Computed values

Compound & Case & Functional & Remark & Result \\
\hline
3/4-ML Cl-covered GaN(0001) (ML = one Cl per top Ga) & ligand transfer Cl* + HCOOH → HCOO* + HCl, which hands HCOO to a top Ga atom (originally bonded to 3 N and 2 Cl), in-plane supercell area: 1.05 nm2 & rev-vdW-DF2//r2SCAN+rVV10 & not checked against measurements; other bonds change too; the polar slab has an unscreened field & energy of the adsorbed products relative to the separated reactants, before desorption 0.64 eV \\
gaseous LuS & name: lutetium monosulfide & binary-encounter-Bethe (BEB) theory on G0W0 levels//ωB97X-D3(BJ) & not checked against measurements & σ_ion (total, electron impact, 50 eV) 10.6 Å²; σ_ion (total, electron impact, 70 eV) 10.5 Å²; σ_ion (total, electron impact, 100 eV) 9.81 Å²; σ_ion (total, electron impact, 200 eV) 7.68 Å²; σ_ion (total, electron impact, 500 eV) 4.81 Å²; σ_ion (total, electron impact, 1000 eV) 3.16 Å² \\
clean Ti(0001) & ordered monolayer of the carboxylic acid C13H26O2 (R-COOH → RCOO* + ½ H2, R = dodecyl), coverage 4.49 molecules nm⁻², 1 per surface cell & r2SCAN+rVV10 on rev-vdW-DF2 geometries & not checked against measurements; r2SCAN+rVV10's magnetism here may be an artefact & work function of the bare surface 4.62 eV \\
Ge at the (10-13)[1-210] symmetric tilt grain boundary of hcp Ru & one impurity atom per 0.67 nm² & r²SCAN & only its sign was checked against measurements; the host has moments that may be an artifact & Rice-Wang strengthening energy per solute atom (positive = strengthening, negative = embrittling), solute left at its as-cleaved site -1.42 eV; change in ideal work of separation per area, solute remaining where cleavage leaves it -0.34 J m-2 \\